| Compound | Space group | Case | Theory | Remark | Result |
|---|---|---|---|---|---|
| CaMnAsH | P4/nmm | neutral H vacancy, 32-atom cell | PBEsol | - | density of states within about 0.4 eV of the Fermi energy 0.429 states/eV per atom; DOS spin polarization near EF -15.97 %; total spin magnetic moment of the cell 13.59 μB; largest atomic spin magnetic moment 2.136 μB |
| famatinite-type Cu3SbSe4 | - | bismuth-on-copper substitution (site 2 of 2), on 1 of 24 sublattice sites | SG4 | - | density of states within about 0.4 eV of the Fermi energy 0.398 states/eV per atom |
| AlCu2Ca | R-3m | neutral hydrogen interstitial, 32 atoms/cell | HISS | - | density of states within about 0.4 eV of the Fermi energy 0.323 states/eV per atom |
| Y3CuAl3Si2 | P31m | Cd substituting for Al, 1 in 9 | r2SCAN | - | density of states within about 0.4 eV of the Fermi energy 0.396 states/eV per atom |
| 6R-TaSe2 | R3m | Te substituting for Se (site 1 of 4), 1 in 16 | optB88-vdW | doubtful: the cells may differ in a second way, such as a distortion that only some of them made, so their differences needn't come from the stated change | density of states within about 0.4 eV of the Fermi energy 0.531 states/eV per atom |
| PtHfSe3Te | C2/m | - | LDA | - | density of states within about 0.4 eV of the Fermi energy 0.264 states/eV per atom |
| In2ZnPdPt2Hf3 | Cm | neutral palladium on the hafnium site (6-fold site), 27 atoms/cell | r2SCAN | doubtful: a label or description may not fit the structure that was computed | density of states within about 0.4 eV of the Fermi energy 0.463 states/eV per atom |
| Ga9Cu2Y3 | C2/m | neutral gallium vacancy (6-fold site), 28 atoms/cell | PBEsol | - | density of states within about 0.4 eV of the Fermi energy 0.359 states/eV per atom |
| Al2Mo3C | P4_132 | vanadium-on-molybdenum substitution, on 1 of 12 sublattice sites | r2SCAN | - | density of states within about 0.4 eV of the Fermi energy 0.610 states/eV per atom |
| InNi2La | Pmma | gallium-on-indium substitution, on 1 of 8 sublattice sites | r2SCAN+SOC | - | density of states within about 0.4 eV of the Fermi energy 0.650 states/eV per atom |
| TaYN2 | Pnma | - | HSE03 | - | density of states within about 0.4 eV of the Fermi energy 0.142 states/eV per atom |
| W5Nb3 | Im-3m | neutral tungsten on the niobium site, 32 atoms/cell | HSE06 | - | density of states within about 0.4 eV of the Fermi energy 0.398 states/eV per atom |